crystal, symmetry, case, observed, method, theoretical E_gap [eV]
wurtzite InN(11-20) slab, "P63mc, #186", slab thickness = 5.3 Å, "bulk InN (wurtzite, P63mc): band gap 0.69 eV (0 K)", PBEsol, 0.4
CaAs2O6, "P-31m, #162", -, -, HSE06@PBE, 5.6